First-principles data

formula, symmetry, method, heat of formation [eV atom⁻¹]
ordered Ta2.5Nb1.5Pt, "Amm2, orthorhombic", DFT (r2SCAN), -0.2
La7Tl intermetallic, "Fm-3m, cubic", DFT (r2SCAN), -0.1